Simulation summary

## LiBa2N in P42/nmc
r2SCAN+rVV10 results
monolayer work function: 3.28 eV
single-layer total magnetization: 0.50 μB per formula unit
geometric thickness of one layer (without vdW radii): 6.70 Å
single-layer strain on separation from the parent crystal: 1.2 %
basal spacing of the crystal: 7.98 Å
distance of closest approach between atoms of different layers: 4.05 Å

## TaVS4 in P2/m
r2SCAN+rVV10 results
monolayer work function: 5.82 eV
geometric thickness of one layer (without vdW radii): 2.95 Å
single-layer strain on separation from the parent crystal: 0.0 %
basal spacing of the crystal: 5.98 Å
distance of closest approach between atoms of different layers: 3.56 Å

## SnIrS3 in P21/m
r2SCAN+rVV10 results
monolayer work function: 5.56 eV
geometric thickness of one layer (without vdW radii): 5.90 Å
basal spacing of the crystal: 8.63 Å
distance of closest approach between atoms of different layers: 3.58 Å

## UHf2S6 in C2/m
r2SCAN+rVV10 results
monolayer work function: 5.34 eV
single-layer total magnetization: 2 μB per formula unit
geometric thickness of one layer (without vdW radii): 2.87 Å
single-layer strain on separation from the parent crystal: 0.0 %
basal spacing of the crystal: 5.92 Å

## Nb2WS6 in C2/m
r2SCAN+rVV10 results
monolayer work function: 5.70 eV
geometric thickness of one layer (without vdW radii): 3.23 Å
basal spacing of the crystal: 6.06 Å
distance of closest approach between atoms of different layers: 3.50 Å